First-principles data

We ran optB88-vdW//rev-vdW-DF2 on V4Zn5 (I4/mmm) (remark: not checked against measurements) and found that its ΔGf(200 °C), harmonic approximation is -0.017 eV atom⁻¹, its ΔGf(300 °C), harmonic approximation is -0.011 eV atom⁻¹ and its ΔGf(400 °C), harmonic approximation is -0.005 eV atom⁻¹.

We ran DD-r²SCAN + one-dimensional multiphonon theory with HSE06 coupling on a germanium-for-nitrogen substitution (Ge_N) in GaN (gallium nitride) (spin state with total moment 3 μB for defect charge +2 and 2 μB for defect charge +1, metastable form of the defect at charge +1) (remark: the carrier changes its orbital on the way; such values missed their lab check badly, and real capture can be far faster) and found that its hole-capture cross section of the +1 charge state at 300 K, direct multiphonon process is 6.3e-19 cm².

When gaseous SiI(OMe)3 (name: iodotrimethoxysilane) is calculated with ωB97M-V//ωB97X-D3(BJ), the I 5p AO contribution to the ionized MO (vertical ionization) is 92 %, the O 2p AO contribution to the ionized MO (vertical ionization) is 5 % and the RMS radius of the vertically ionized orbital is 1.6 angstrom.

When a pair made of a substitutional arsenic impurity and the carbon self-interstitial (As_C–C_i) in cubic diamond (carbon) (charge 0, Cs symmetry, local vibrational mode: the 3rd highest of 4 found about its light atoms) is calculated with DFT (r2SCAN) (remark: the defect's name may not fit its relaxed structure; the defect has a further local mode, which wasn't calculated), the ¹²C→¹³C isotope shift of the harmonic frequency for the defect's C atom is -9.3 cm⁻¹.

When half-Heusler MgNiSb (F-43m) (geometry optimized at the r²SCAN level) is calculated with DFT (r2SCAN), the areal ballistic conductance for transport normal to the (001) plane is 0.709 ×10¹⁵ S/m², the areal ballistic conductance for transport normal to the (110) plane is 0.697 ×10¹⁵ S/m² and the areal ballistic conductance for transport normal to the (111) plane is 0.738 ×10¹⁵ S/m².

When an O atom (neighbours In at 2.12 Å (which has 4 O), Ga at 2.12 Å (6 O), In at 2.13 Å (6 O), In at 2.42 Å (6 O); 2.21 Å from the defect) at an O vacancy (charge +2; the missing O was bonded to 3 In and 1 Ga; nearest metals In at 2.1 Å, Ga at 2.3 Å, In at 2.5 Å, In at 3.0 Å and Ga at 3.3 Å) in amorphous form of InGaZnO4 is calculated with r²SCAN with half a core hole (remark: such values missed their lab check; a learned potential made the glass; includes a lasting rearrangement of the glass), the O K-edge absorption onset shift relative to the same atom without the defect is -0.21 eV and the ΔE_centroid (O K-edge XAS, relative to the same atom without the defect) is -0.58 eV.

When a gain peak (mostly the antisymmetric Si-O stretch of O bonded to two Si) in the infrared difference spectrum (after less before, reacting groups only, field normal to the surface, 20 cm-1 line width) of the step O-H* + SiPh(OMe)3 → O-SiPh(OMe)2* + MeOH on α-cristobalite SiO2(101) with 4.9 single silanols per nm² (1.6 nm² cell) is calculated with r²SCAN+rVV10 (remark: not checked against measurements; the product may have lower forms), the IR intensity gained per cell (single-line equivalent at equal height) is 270 km/mol.

When an O atom (bonded to 1 C at 1.47 Å and 1 Si at 1.65 Å with an angle of 117°; 0.6 Å into the amorphous SiO2 from the interface) in a stack of SiO2-covered 4H-SiC(11-20) is calculated with r²SCAN ΔSCF on HSE06 geometries (remark: atoms' shifts narrowly missed their lab check; one small model of the interface), the O 1s chemical shift from the average binding energy in the bulk-like region of the amorphous SiO2 is -0.83 eV.

We ran r²SCAN+rVV10 on the ligand transfer F* + SiCl3(CH3) → Cl* + SiFCl2(CH3), which hands Cl to a top Al atom (originally bonded to 2 O and 2 F) on am-Al2O3 with 7.2 F per nm² of surface (in-plane supercell area: 1.11 nm2) (remark: not checked against measurements; one patch of a glass that a learned potential made; the surface is metastable, as it has a lower form) and found that its pre-reaction adsorption energy, negative for a bound state is -0.70 eV, its E_rxn, isolated reactants to isolated products is -0.29 eV, its reaction energy from the separated reactants to the adsorbed products, before desorption is -0.77 eV and its product desorption energy is 0.49 eV.

We ran DFT (r2SCAN) on a rhenium-for-hafnium substitution (Re_Hf) in monoclinic hafnium oxide (spin magnetic moments of 2 and 3 μB in charge states +1 and 0, respectively) (remark: a lower electronic state was found; the host also self-traps holes; from an extrapolated curve; such barriers missed their lab check, and real ones can be far lower) and found that its classical hole capture barrier at charge 0 from the configuration coordinate diagram is 0.29 eV.

We ran r²SCAN on r²SCAN+rVV10 geometries on a surface O atom (bonded to H and 2 Zn; accepting an H bond from O, donating an H bond to O; 0.3 Å above the adsorbate-free surface's top heavy atom) beside reacted acetic acid (split into C2H3O2 (on Zn) and H (on O)) on hydroxylated wurtzite ZnO(0001) with a bridging OH density of 5.6 × 10¹⁴ cm⁻² (surface coverage 0.92 nm⁻²) (remark: the slab has an unscreened polarization field; other products may be lower) and found that its O Bader charge (ground state) is -1.33 e and its final-state Bader charge of O, including the core-hole charge is -0.82 e.

We ran ωB97X-D3(BJ) on gaseous NiO(OH)⁻ (triplet, anion of: hydroxooxonickel) and found that its charge on the Ni atom from Hirshfeld population analysis (HPA) is -0.01 e, its Hirshfeld charge on the terminal O atom bonded to the central Ni is -0.58 e, its Hirshfeld (stockholder) charge of coordinated OH is -0.40 e, its spin population (Hirshfeld) of the nickel atom is 1.33, its Hirshfeld atomic spin population of the lone oxygen atom on the central nickel is 0.60 and its unpaired spin population on the hydroxyl ligand from Hirshfeld analysis is 0.08.